Compound & Space group & Case & Theory & Remark & Result & lab value \\
\hline
(111) cubic magnesium germanide surface & - & 7.4 Å thick layer & GGA-PBE & - & computed minimum direct energy gap 0.736 eV & bulk Mg2Ge (Fm-3m): smallest direct gap = 1.64 eV \\
Si₈C₅Ge₃ & No. 81 & Sb substituting for Ge (Sb_Ge) (site 1 of 2), site fraction 1/6 & GGA-PBEsol & - & ΔE_sub 1.3 eV & - \\
TaRu2Al & P4/mmm & - & GGA-PBE & - & volume per atom 15 Å³ per atom & - \\
TaMoSe₂S₂ & No. 8 & atomically thin sheet, 1-layer-thick film & r²SCAN+rVV10 & - & density of states within about 0.2 eV of the Fermi energy 0.474 states/eV per atom & - \\
(11-20) β-cuprous chloride surface & - & 9.3 Å thick layer & RPBE & - & E_vac − E_CBM 3.5 eV & - \\
W₂MoTe₂SSe₃ & - & atomically thin sheet & GGA-PBE & - & computed E_gap 1.3 eV & - \\
D022 niobium trialuminide & - & Hf substituting for Nb (Hf_Nb), site fraction 1/9 & SevenNet-l3i5 (machine-learned potential) & - & ΔE_sub 0.1 eV & - \\
ZrTiN2 & P4/mmm & (110) surface, 6.6 Å film & GGA-PBEsol & - & E_surf 1.5 J m⁻² & - \\
CdO & Fm-3m & neutral O vacancy, 32-atom cell, Cd-rich & GGA-PBE & doubtful & formation enthalpy 0.5 eV & - \\
ordered W₀.₅Mo₀.₅Se₂ & No. 187 & neutral Cu at an interstitial site (Cuᵢ), 24-site supercell, all Δμ = 0 relative to the elemental phases & GGA-PBEsol & doubtful: it includes the strain energy of another functional's geometry & formation enthalpy 1.9 eV & - \\
In2GaAlN4 & I-4 & - & GGA-PBE & - & computed largest energy gap near the Fermi level 0.866 eV; computed electronic gap between occupied and empty levels 0.866 eV & - \\
In₄Ga₂As₃Sb₃ & No. 5 & - & PET-MAD-S 1.6 (machine-learned potential) & - & volume per atom 29 Å³ per atom & - \\
diamond cubic Si & Fd-3m & Al substituting for Si, 1 in 32 & GGA-PBE & - & computed largest energy gap near the Fermi level 0.503 eV; computed electronic gap between occupied and empty levels 0.000 eV & undoped Si (diamond structure, Fd-3m): band gap = 1.1 eV (0 K) \\
(0001) beta-silicon nitride surface & - & 5.9 Å thick layer & DFT-LDA & - & E_vac − E_CBM 4.2 eV & Si3N4 (amorphous): electron affinity = 2.1 eV \\
(11-20) tungsten phosphide surface & No. 187 & 9.6 Å thick layer & DFT-LDA & - & work function 5.0 eV & - \\
ordered Sn₀.₃₇₅Si₀.₆₂₅ & No. 160 & ε_biaxial = +1.6%, strain plane (0001) & DFT-LDA & - & unit-cell parameter a 4.182 Å; unit-cell parameter c 40.00 Å & - \\